[HSE06 on r²SCAN geometries] non-crystalline Ga-Zn oxide of metal composition Ga:Zn = 5:1, O atom (bonded to 2 Ga and 1 Zn at 1.80 to 1.92 Å), sample 3, generated by quenching, no defect introduced (remark: such values missed their lab check; a learned potential made the glass): ¹⁷O quadrupole coupling C_Q (eQV_zz/h) = 5.50 MHz
[LAK on r²SCAN geometries] amorphous In-Ga-Zn-O (In:Ga:Zn = 2:1:3), O atom (bonded to 2 In and 2 Zn; 2.79 Å from the defect) at an O vacancy holding one H (charge -1; as H on metal; the missing O was bonded to 2 In, 1 Ga and 1 Zn; nearest metals In at 2.0 Å, In at 2.2 Å, Zn at 2.5 Å, Ga at 3.0 Å and Zn at 3.1 Å) (remark: such values missed their lab check; a learned potential made the glass; metals trap two of the electrons, and in HSE06 such forms are almost never as stable as charge +1; the sign means little, as η is near 1): ¹⁷O quadrupole coupling C_Q (eQV_zz/h) = -1.86 MHz
[LAK on r²SCAN geometries] non-crystalline In-Zn oxide of metal composition In:Zn = 1:2, O atom (bonded to 4 In; 2.77 Å from the defect) at interstitial H (charge -1; as H on metal; nearest metals Zn at 1.6 Å, In at 2.2 Å, Zn at 2.4 Å, In at 3.1 Å and Zn at 3.1 Å) (remark: such values missed their lab check; a learned potential made the glass; usually not the lowest form at this charge): ¹⁷O quadrupole coupling C_Q (eQV_zz/h) = -2.45 MHz
[DFT (r2SCAN)] non-crystalline In-Zn oxide of metal composition In:Zn = 2:1, O atom (bonded to 2 In and 1 Zn; 3.79 Å from the defect) at interstitial H (charge -1; as a hydroxyl; nearest metals In at 2.4 Å, In at 2.5 Å, In at 2.6 Å, Zn at 2.6 Å and In at 2.9 Å) (remark: such values missed their lab check; a learned potential made the glass; the structure isn't a minimum in HSE06; it may ionize in a larger cell; metals trap two of the electrons, and in HSE06 such forms are almost never as stable as charge +1; includes a lasting rearrangement of the glass): ¹⁷O quadrupole coupling C_Q (eQV_zz/h) = 4.57 MHz, quadrupolar asymmetry = 0.47